Simulation summary

[r2SCAN on r2SCAN+rVV10 geometries] Ru(0001), with a quarter layer of O in hcp hollows (2×2), surface Ru atom (bonded to 9 Ru, and to C of the adsorbate; 1.2 Å below the adsorbate-free surface's top heavy atom; one of 2 alike) beside reacted InMe3 (split into CH3In (on Ru) and 2 × CH3 (on Ru)), coverage 0.99 per nm² (remark: other products may be lower): Bader charge of Ru (ground state) = 0.14 e, Bader charge of Ru (with the core hole, counting its charge) = -0.20 e